First-principles data

## Al2 As3 Ga2 Sb1 (space group Cmm2)
r2SCAN results
remark: without LO-TO splitting
highest optical phonon frequency at Γ: 364 cm^-1